Simulation summary

## zinc-blende AlAs, point defect O_As
DFT-HSE06 results
emission width at 300 K (electron capture at charge +1): 0.42 eV

## CaYCuTeSe2 (space group Cmcm), Se vacancy, in the growth that favours it most
r2SCAN+rVV10 with HSE06 band edges results
remark: further charges may be stable
formation energy with Fermi level in mid gap: 2.85 eV

## Cu7Si (space group Fm-3m), (1 1 0) face, top layer a half layer of Cu, then Cu3Si
DFT-r2SCAN results
tensile surface stress averaged over directions: 1.9 N/m

## m-ZrO2, Nb_Zr-O_i pair
DFT-HSE06 results
metastable transition level above valence band (0/-1): 1.79 eV
metastable transition level below conduction band (0/-1): 3.42 eV

## CsBiNb2O7 (space group Pmc21), (100) surface, ending in half a plane of Cs over O, from the bulk band edges
DFT-HSE06 results
ionization energy: 4.81 eV

## CsNiF3 (space group R-3m), (10-11) surface, ending in half a plane of CsF over Cs, from the bulk band edges
DFT-HSE06 results
electron affinity: 0.59 eV

## BaSF (space group C2/m), O on F's site, in the growth that favours it most
r2SCAN with HSE06 band edges results
remark: further charges may be stable
formation energy with Fermi level at valence band top (charge 0): 1.93 eV
formation energy with Fermi level at valence band top (charge -1): 2.89 eV

## Bi3AsSe3 (space group P2_1/m), (0 0 1) face, top layer BiSe, then Se, from the bulk band edges
r2SCAN+rVV10 results
ionization energy: 5.01 eV

## BaSrFe4O8 (space group P-31m), (10-10) surface, ending in Fe2O3 over Fe2O3, from the bulk band edges
r2SCAN+U results
electron affinity: 3.72 eV

## Ba4Nb2TeO12 (space group R3m), point defect V_Nb, at (0, 0, 0.29), Wyckoff 3a
DD-RSH-CAM results
remark: further charges may be stable
transition level above valence band (+1/0): 1.54 eV
transition level below conduction band (+1/0): 4.12 eV
transition level above valence band (0/-2): 2.32 eV
transition level below conduction band (0/-2): 3.34 eV
transition level above valence band (-2/-5): 2.60 eV
transition level below conduction band (-2/-5): 3.06 eV

## Sr2IrN2 (space group I4/mmm), (1 1 0) face, top layer Sr2IrN2, then Sr2IrN2
DFT-r2SCAN results
outer atoms move out from slab middle (Sr): -0.11 Å
outer atoms move out from slab middle (Ir): 0.12 Å
outer atoms move out from slab middle (N): -0.12 Å

## enargite-type Cu3PS4, Cu diffusion via vacancies, ion charge: 1, path: the easiest
HSE06 on a learned potential's paths results
migration barrier: 0.73 eV